PBE gives the neutral oxygen vacancy (VO) (site 3 of 4) in Mg5Zn3O8 (space group P-1) (calculated in a cell of 32 atoms) an average nearest-neighbor outward relaxation at the defect site of -0.066 Å and a maximum host-atom displacement of 0.288 Å.
r²SCAN gives a neutral Si-on-Pt antisite (site 1 of 4) in Zr3TiPt4Si4 (space group Pm) (24-atom cell) an average nearest-neighbor outward relaxation at the defect site of -0.016 Å and a maximum host-atom displacement of 0.194 Å.
r²SCAN gives the neutral selenium vacancy (VSe) (site 3 of 4) in Hg4TiGeSe8 (space group C2) (calculated in a cell of 28 atoms) an average nearest-neighbor outward relaxation at the defect site of -0.672 Å and a maximum host-atom displacement of 1.200 Å.
PBE predicts that the neutral arsenic vacancy (VAs) (site 4 of 4) in Ba2As2Se5 (space group P2_1) (calculated in a cell of 36 atoms) has an average nearest-neighbor outward relaxation at the defect site of 0.245 Å and a maximum host-atom displacement of 0.782 Å.
PBEsol predicts that the neutral germanium vacancy (VGe) in WGeSi (space group I4mm) (calculated in a cell of 27 atoms) has an average nearest-neighbor outward relaxation at the defect site of -0.036 Å and a maximum host-atom displacement of 0.220 Å.
PBEsol predicts that the neutral indium vacancy (VIn) in InGaS2 (space group Pmn2_1) (calculated in a cell of 32 atoms) has an average nearest-neighbor outward relaxation at the defect site of 0.225 Å and a maximum host-atom displacement of 0.560 Å.
PBEsol predicts that the neutral oxygen vacancy (VO) (next to 2 Cr and 1 Ta) in CrTaO4 (space group Cmmm) (calculated in a cell of 24 atoms) has an average nearest-neighbor outward relaxation at the defect site of 0.136 Å and a maximum host-atom displacement of 0.278 Å.
r²SCAN gives the neutral oxygen vacancy (VO) in SbPbBiO6 (space group P312) (calculated in a cell of 27 atoms) an average nearest-neighbor outward relaxation at the defect site of 0.074 Å and a maximum host-atom displacement of 0.528 Å.
PBEsol predicts that a neutral Al vacancy (next to 9 Al and 3 Cu) in TaCuAl10 (space group P-1) (36-atom cell) has an average nearest-neighbor outward relaxation at the defect site of -0.024 Å and a maximum host-atom displacement of 0.157 Å.
PBEsol predicts that the neutral oxygen vacancy (VO) (4-fold site) in ZnSiO3 (space group R32) (calculated in a cell of 40 atoms) has an average nearest-neighbor outward relaxation at the defect site of -0.224 Å and a maximum host-atom displacement of 0.616 Å.
PBEsol gives a neutral Al vacancy in AlCu (space group P4/mmm) (under +1.5% of biaxial strain in the (001) plane, 32-atom cell) an average nearest-neighbor outward relaxation at the defect site of -0.053 Å and a maximum host-atom displacement of 0.073 Å.
PBE predicts that a neutral Ti vacancy in Ba2TiO4 (space group I4/mmm) (35-atom cell) has an average nearest-neighbor outward relaxation at the defect site of 0.266 Å and a maximum host-atom displacement of 0.456 Å.